Simulation summary

With GGA-PBE, we obtain for a (110)-oriented MgV2O6 surface (C2/m, no. 12) (13.0 Å thin film) (remark: doubtful: it includes the strain energy of another functional's geometry) a γ_surf of 0.48 J/m². Calculations on the point defect Se(S) (next to 3 Sn) in ZrSn3S8 (R-3m, no. 166) (1 out of 16) with r²SCAN yield a substitution energy of 0.13 eV. Calculations on a (110)-oriented ZrMoSi surface (Fmmm, no. 69) (6.6 Å thin film) with GGA-PBE yield a γ_surf of 2.24 J/m². With PBE+D3(BJ), we obtain for Ge substituting for Al (next to 1 Al and 3 Se) in Al2SeS (R3m) (1 in 14) a lattice parameter a of 3.617 Å, a unit cell dimension c of 23.91 Å, an average distance from the impurity site to the 4 nearest atoms of 2.464 Å and a change in average atomic volume of -1.344 %. With r²SCAN, we obtain for ScAuSi (P-6m2, no. 187) (remark: doubtful: the average over energy may be far from the value at the Fermi level itself, and can even change the other way) a near-Fermi-level density of states (DOS, window half-width ≈ 0.4 eV) of 0.394 states/eV per atom. With r²SCAN, we obtain for a (11-20)-oriented MgCdTe2 surface (R3m, no. 160) (9.2 Å thin film) a γ_surf of 0.32 J/m². With r²SCAN, we obtain for LiH2N (Fddd, no. 70) a total (electronic + ionic) dielectric constant of 6.1. Calculations on N substituting for O (site 3 of 3) in SiO2 (Ima2) (4.17% N) with PW91 yield a computed max. energy gap near EF of 4.714 eV and a computed HOMO-LUMO energy gap ΔEHL of 0.920 eV. Experimentally, undoped SiO2 (amorphous, fused silica) has a band gap of 9.0 eV (298 K). With GGA-PBEsol, we obtain for a (001)-oriented SnS2 surface (Fd-3m, no. 227) (7.8 Å thin film) a γ_surf of 0.38 J/m². Calculations on a (11-20)-oriented AgAlS2 surface (P3m1, no. 156) (15.7 Å thin film) with GGA-PBEsol yield a ⟨dNN⟩ of 2.339 Å, a height difference between the highest and lowest nuclei in the film of 14.62 Å and a shortest interatomic contact of 2.254 Å. With GGA-PBE, we obtain for a (100)-oriented CoCuAl2 surface (Pmn2_1, no. 31) (4.1 Å thin film) a near-Fermi-level density of states (DOS, window half-width ≈ 0.2 eV) of 0.610 states/eV per atom. With r²SCAN, we obtain for Al3AsSb2 (Cm, no. 8) a lattice parameter a of 7.360 Å, a b lattice parameter of 12.76 Å and a unit cell dimension c of 4.254 Å.